* tetragonal terbium(III) phosphate: RPBE maximum phonon frequency at Γ with the non-analytical term correction 1113 cm^-1
* tetragonal manganomanganic oxide (I4₁/amd, #141): revPBE+D3 (remark: D3 may have made this false) maximum phonon frequency at Γ with the non-analytical term correction 620 cm^-1
* monoclinic bismuth manganese trioxide (C2/c, #15): r2SCAN+D4 (remark: the same as without the splitting, since it is a metal in r²SCAN+D4) maximum phonon frequency at Γ with the non-analytical term correction 555 cm^-1
* zero-dimensional perovskite tetracesium lead hexabromide: RPBE maximum phonon frequency at Γ with the non-analytical term correction 110 cm^-1
* cubic columbium carbide: HSEsol (remark: the same as without the splitting, since it is a metal in HSEsol) maximum phonon frequency at Γ with the non-analytical term correction 562 cm^-1
* wulfenite (lead molybdenum oxide) (I4₁/a, #88): r2SCAN+rVV10 maximum phonon frequency at Γ with the non-analytical term correction 896 cm^-1
* rhombohedral chromium sesquioxide (R3̄c, #167): revPBE maximum phonon frequency at Γ with the non-analytical term correction 629 cm^-1
* spinel ZnCr2S4 (Fd-3m): PBE maximum phonon frequency at Γ with the non-analytical term correction 371 cm^-1